DFT results

Ce3Rh2Ge7 [C2/m] by DFT (r2SCAN) => density ρ 7.76 g/cm^3, energy above the lowest-energy combination of other phases 13 meV atom⁻¹, cohesive energy per atom 4.94 eV per atom, N(E_F) 0.52 per eV per atom
Bi7CrRu16O48 [P-31m] by DFT (r2SCAN) => density ρ 7.29 g/cm^3, cohesive energy per atom 4.75 eV per atom, N(E_F) 0.206 per eV per atom
MgMo2O4 [Fd-3m] by DFT (r2SCAN) => density ρ 5.73 g/cm^3, energy above the lowest-energy combination of other phases 185 meV atom⁻¹, cohesive energy per atom 5.55 eV per atom
sodium cuprate(III) [C2/m] by DFT (r2SCAN) => density ρ 4.32 g/cm^3, cohesive energy per atom 3.82 eV per atom
AgInSe2 [R-3m] by DFT (r2SCAN) => density ρ 7.00 g/cm^3, energy above the lowest-energy combination of other phases 66 meV atom⁻¹, cohesive energy per atom 3.05 eV per atom; vs measured: AgInSe2 (I-42d): cohesive energy 3.122 eV per atom (heat of atomization); AgInSe2 (chalcopyrite, I-42d): density 5.81 g/cm³ (X-ray)
manganese monogermanide [P6/mmm] by DFT (r2SCAN) => density ρ 6.96 g/cm^3, energy above the lowest-energy combination of other phases 56 meV atom⁻¹, cohesive energy per atom 3.65 eV per atom, N(E_F) 0.30 per eV per atom
CaPbCl4 [C2/m] by r²SCAN+rVV10 => density ρ 3.69 g/cm^3, energy above the lowest-energy combination of other phases 65 meV atom⁻¹, cohesive energy per atom 3.83 eV per atom
Ba4In2Te2Se5 [P4/mbm] by r²SCAN+rVV10 => density ρ 5.65 g/cm^3, energy above the lowest-energy combination of other phases -13 meV atom⁻¹, cohesive energy per atom 4.24 eV per atom
Sr8Mn2FeN8 [C2/m] by DFT (r2SCAN) => density ρ 4.52 g/cm^3, energy above the lowest-energy combination of other phases -1 meV atom⁻¹, cohesive energy per atom 4.20 eV per atom, N(E_F) 0.21 per eV per atom
NaTmMo2O8 [P4/nnc] by DFT (r2SCAN) => density ρ 5.68 g/cm^3, energy above the lowest-energy combination of other phases 25 meV atom⁻¹
Ni7Ge4 [Imm2] by DFT (r2SCAN) => density ρ 8.80 g/cm^3, energy above the lowest-energy combination of other phases 26 meV atom⁻¹, cohesive energy per atom 4.60 eV per atom, N(E_F) 0.52 per eV per atom
TiCuAl [Amm2] by DFT (r2SCAN) => density ρ 5.28 g/cm^3, energy above the lowest-energy combination of other phases 35 meV atom⁻¹, cohesive energy per atom 4.42 eV per atom, N(E_F) 0.43 per eV per atom